Computed values

Zn3N2 (zinc nitride) in Ia-3 was studied in DFT (r2SCAN), where its heat of formation equals -0.03 eV per atom. Experiment gives it a formation enthalpy of -22.2 kJ/mol, or -0.046 eV/atom (cubic D5_3 type, 298 K).

Eu3V2O7 in I4/mmm was studied in DFT (r2SCAN), where its heat of formation equals -3.11 eV per atom.

Within DFT (r2SCAN), Ti4PdZn in P4/mmm is found to have a heat of formation of -0.32 eV per atom.

Within DFT (r2SCAN), Sc4Ni2Hg5 in P2/m is found to have a heat of formation of -0.44 eV per atom.

Within DFT (r2SCAN), EuPd2Si2 in I4/mmm is found to have a heat of formation of -0.85 eV per atom.

Within DFT (r2SCAN), LuYRh8B8 in P-4m2 is found to have a heat of formation of -0.63 eV per atom.

Within DFT (r2SCAN), rock-salt dysprosium monoselenide is found to have a heat of formation of -2.02 eV per atom.

Within HSEsol, YIn31Te32S16 in Cm is found to have a heat of formation of -0.49 eV per atom.

Within DFT (r2SCAN), HfTa3C2 in P3m1 is found to have a heat of formation of -0.69 eV per atom.

Within DFT (r2SCAN), HoP5 in P21/m is found to have a heat of formation of -0.65 eV per atom.

Within DFT (r2SCAN), HfPdAu2 in Pmmn is found to have a heat of formation of -0.65 eV per atom.

Within hybrid DFT (HSE06), LuSc2N3 in Immm is found to have a heat of formation of -1.97 eV per atom.

Within hybrid DFT (HSE06), Cu2Nb8O21 in C2/m is found to have a heat of formation of -2.50 eV per atom.

Within r2SCAN+U, Ba16Co15CrO48 in P-1 is found to have a heat of formation of -2.00 eV per atom.

Within DFT (r2SCAN), LuNi4As2 in P42/mnm is found to have a heat of formation of -0.62 eV per atom.

Within DFT (r2SCAN), Rh3Pb2Sb in P6/mmm is found to have a heat of formation of -0.17 eV per atom.

Cs2In7Sb in P-4m2 was studied in r2SCAN+rVV10, where its heat of formation equals -0.26 eV per atom.

Within DFT (r2SCAN), Ta7Nb8PbC16 in P-1 is found to have a heat of formation of -0.42 eV per atom.

Within r2SCAN+U, Ca16Cr15TeO48 in P-1 is found to have a heat of formation of -2.62 eV per atom.

SrGa4O7 in C2/c was studied in r2SCAN+rVV10, where its heat of formation equals -2.34 eV per atom.

Within DFT (r2SCAN), Ba3Sc2O5F2 in I4/mmm is found to have a heat of formation of -3.66 eV per atom.

Within DFT (r2SCAN), WPd7 in Fm-3m is found to have a heat of formation of 0.01 eV per atom.

Cs2CaV2O7 in P21/c was studied in r2SCAN+U, where its heat of formation equals -2.66 eV per atom.

Within DFT (r2SCAN), RbSc3Te4 in P63/mmc is found to have a heat of formation of -1.37 eV per atom.

Within r2SCAN+rVV10, MgBiSb in I4/mmm (no spin) is found to have a heat of formation of 0.15 eV per atom.

Within r2SCAN+U+rVV10, CaFe2O4 in Cmcm is found to have a heat of formation of -2.19 eV per atom. Experiment gives CaFe2O4 (Pnma) a formation enthalpy of -363.37 kcal/mol (298 K).

Within r2SCAN+rVV10, Ca2BiCrO6 in Cmc21 is found to have a heat of formation of -2.48 eV per atom.

Within r2SCAN+rVV10, AgGa in Pmmn is found to have a heat of formation of 0.01 eV per atom.

Within r2SCAN+rVV10, CdSiN2 in I-42d is found to have a heat of formation of -0.79 eV per atom.

Within r2SCAN+rVV10, La2O2Se (lanthanum oxyselenide) in P-3m1 is found to have a heat of formation of -3.43 eV per atom.

Within DFT (r2SCAN), TiVGaN in P-3m1 is found to have a heat of formation of -1.09 eV per atom.

KLi2BO3 in Pnma was studied in DFT (r2SCAN), where its heat of formation equals -2.33 eV per atom.